First-principles data

* Nb8Ni3Pd (C2/m): r2SCAN Debye temperature from elastic constants 358.6 K